{"compound": "amorphous SiO2 (4.1 OH/nm²) after the reaction Mo(CO)6 → Mo(CO)5* + CO", "system": "H2 adsorbed, 1.45 nm² periodic slab, gas held at 10 Pa", "method": "transition-state theory on optB88-vdW//r²SCAN+rVV10", "remark": "not checked against measurements; one patch of a glass that a learned potential made; the slab has a lower form", "base-10 logarithm of the equilibrium fractional coverage of the intact adsorbate at 250 °C, without reactions": -6.0}
{"compound": "isolated neutral P–Fe atom pair", "system": "zero of energy at infinitely separated atoms, lowest electronic state obtained", "method": "scalar-relativistic ωB97M-V", "remark": "not checked against measurements", "potential energy of interaction with the atoms 1.1 Å apart [eV]": 35.24, "potential energy of interaction with the atoms 1.2 Å apart [eV]": 21.92, "potential energy of interaction with the atoms 1.3 Å apart [eV]": 13.03, "potential energy of interaction with the atoms 1.4 Å apart [eV]": 7.279, "potential energy of interaction with the atoms 1.5 Å apart [eV]": 3.627, "potential energy of interaction with the atoms 1.6 Å apart [eV]": 1.366}
{"compound": "α-aluminum oxide", "space_group": "#167", "system": "Fe_Al, charge state 0, 5 unpaired spins", "method": "DFT-PBEsol", "on-site force constant of Fe along the softest direction [eV/Å²]": 15.3, "Fe self-force constant in the principal direction of intermediate stiffness [eV/Å²]": 20.5, "largest eigenvalue of the on-site force-constant matrix of Fe [eV/Å²]": 20.5}
{"compound": "amorphous InGaZnO4 (cooled at 3 K/ps)", "system": "Zn atom (bonded to 4 O; 3.61 Å from the defect) at an O vacancy (charge 0; the missing O was bonded to 2 Ga and 1 Zn; nearest metals Ga at 1.4 Å, Zn at 1.4 Å, Ga at 2.1 Å, Zn at 3.5 Å and Zn at 3.6 Å)", "method": "DFT-r2SCAN", "remark": "such values missed their lab check; a learned potential made the glass", "electric quadrupole interaction constant C_Q(⁶⁷Zn) [MHz]": 26.6, "ηQ": 0.81}
{"compound": "bare Ru(0001)", "system": "(tert-butylimido)tris(dimethylamido)tantalum adsorbed on a full inhibitor layer of aniline (bound by aniline → C6H6N* + ½ H2; 1.9 per nm²), 1.57 nm² cell", "method": "r²SCAN+rVV10", "remark": "not checked against measurements", "E_ads of the molecule (negative = bound) [eV]": -1.15}
{"compound": "AlF adsorbed on Mo(110)", "system": "supercell area of 1.12 nm²", "method": "optB88-vdW//rev-vdW-DF2", "remark": "not checked against measurements", "integral adsorption energy per adsorbate at 0.9 nm⁻² (negative if bound) [eV]": -2.48, "integral adsorption energy per adsorbate at 7.1 nm⁻² (negative if bound) [eV]": -2.86, "integral adsorption energy per adsorbate at 10.7 nm⁻² (negative if bound) [eV]": -2.88, "integral adsorption energy per adsorbate at 14.3 nm⁻² (negative if bound) [eV]": -2.63}
{"compound": "a free-standing (100) film of 6 cation layers cut from antipolar orthorhombic (Pbca) Hf0.5Zr0.5O2", "system": "indexed on a 10.0 × 5.2 × 5.1 Å cell, Hf and Zr in alternate planes, with 1 × (O replaced by 2 F) on each face per 27 Å² cell", "method": "r²SCAN on r²SCAN+rVV10 geometries", "remark": "not checked against measurements", "E_surf (mean of both faces, relative to the crystal and free HF and H2O at 0 K) [J m-2]": 0.37, "E − E_ref (ref.: bulk monoclinic P21/c with isolated HF and H2O at 0 K) [meV per cation]": 144.1, "polymorph energy of the bulk from which the slab was cut, measured from the monoclinic (P21/c) bulk [meV per cation]": 40.9, "oxygen-to-fluorine substitution energy of the bare film per O replaced by 2 F (reactant HF, byproduct H2O, negative if favorable) [eV]": -2.667, "absolute difference in E_vac between the top and bottom surfaces [eV]": 0.00}
{"compound": "Wulff-shaped particle of non-polar orthorhombic (Pbcn) HfO2", "system": "with water at a chemical potential of -1.5 eV from a free molecule's energy at 0 K, from bulk and surface energies alone", "method": "LDA on r²SCAN+rVV10 geometries", "remark": "the same calculation in r2SCAN+rVV10 missed its lab check; rough under about 2 nm", "equivalent sphere diameter below which it is more stable than the monoclinic (P21/c) phase (at that phase's density) [nm]": 0.55}
{"compound": "silicon", "system": "(C_Si–Ga_Si) defect complex, charge -1, atom: C with 3 Si at 1.97 Å and 1 Ga at 2.15 Å, part of the defect", "method": "PBEsol ΔSCF on r²SCAN geometries", "remark": "such values missed their lab check; one k-point can split like atoms by about 0.3 eV", "C 1s XPS chemical shift vs. C on the Si site (q = 0) [eV]": -0.76}
{"compound": "decomposition CH2NH2* → CHNH2* + H* over Ni-terminated δ-Ni2Si(100), indexed with b < a < c", "method": "RPBE//rev-vdW-DF2", "activation energy (Ea) relative to the adsorbed reactant state [eV]": 0.90}
{"compound": "decomposition of SiF3N(CH3)2* into SiF2N(CH3)2* and F* over the Mo/Si-terminated (110) facet of MoSi2 in its tetragonal phase", "method": "harmonic transition-state theory on optB88-vdW//rev-vdW-DF2", "remark": "the same calculation in rev-vdW-DF2 missed its lab check on barriers; DFT didn't follow the whole path", "decadic logarithm of the forward rate coefficient in s⁻¹ at 200 °C": 7.6, "decadic logarithm of the forward rate coefficient in s⁻¹ at 300 °C": 8.3, "decadic logarithm of the forward rate coefficient in s⁻¹ at 400 °C": 8.9, "log10 of the reverse rate constant in s⁻¹ at 300 °C, per site at unit coverages": 3.7, "log10 of the probability of reaction per surface impingement from the gas at 300 °C": -3.3}
{"compound": "AlH(acac)* → AlH* + acac* on Rh(111)", "system": "acac: acetylacetonate", "method": "RPBE//rev-vdW-DF2", "remark": "this method puts whole depositions too far uphill", "reaction energy relative to isolated adsorbed species, without coadsorbate interactions [eV]": 2.35}
{"compound": "gaseous CCl2BrI", "system": "name: bromodichloroiodomethane", "method": "r²SCAN-D4//ωB97X-D3(BJ)", "remark": "this method's mean absolute error is over its lab check's limit", "vertical ionisation energy (VIE) [eV]": 9.38}
{"compound": "4H-SiC", "space_group": "P63mc", "system": "Fe on Si's site, 4H polytype, charge -2, spin 2, on the hexagonal site of Si, about Cs symmetry", "method": "r²SCAN on HSE06 geometries", "remark": "sensitive to the k-mesh", "total spin population on the C atoms [electrons]": 0.45, "total spin population on the Fe atoms [electrons]": 3.33, "total spin population on the Si atoms [electrons]": 0.22}
{"compound": "gallium(III) arsenide", "system": "(Vac_As–H_i) defect complex, charge -1, spin 1/2, about C1 symmetry, nucleus: As with 4 Ga at 2.44 to 2.48 Å, 2.48 Å from the atom with the most spin", "method": "DFT-HSE06", "remark": "this charge is never the stable one; the isotropic part lacks core polarization; in a test radical the isotropic part was over 25% off the all-electron value", "⁷⁵As A-tensor principal value closest to zero [MHz]": 112, "arsenic-75 hyperfine tensor eigenvalue with the middle absolute value [MHz]": 116, "largest-magnitude principal value of the ⁷⁵As hyperfine tensor [MHz]": 164}
{"compound": "an adlayer of atomic Al on Al/Sc-terminated Al3Sc(111)", "system": "1.16 nm² cell", "method": "rev-vdW-DF2", "remark": "at best metastable in rev-vdW-DF2; lies above a mixture of thinner and denser layers in rev-vdW-DF2", "electron work function at a surface coverage of 15.5 nm⁻² [eV]": 4.21}